PBEsol+SOC predicts that a (10-11) slab of trigonal PrAl₂Si₂ (space group P-3m1, #164) (6.4 Å thick film) has an E_vac − E_F of 3.71 eV.
PBEsol gives a (001) slab of monoclinic Hf₂Ta₃ (space group C2/m, #12) (11.6 Å thick film) an E_vac − E_F of 3.46 eV.
r2SCAN+D3(BJ) gives a sheet of NbW4S5Se5 (space group Cm) (1 layer) (remark: doubtful) an E_vac − E_F of 5.66 eV.
HISS gives a (100) slab of orthorhombic TiVO₄ (space group Pmma, #51) (7.6 Å thick film) (remark: doubtful: this k-mesh is coarse for a metal) an E_vac − E_F of 6.13 eV.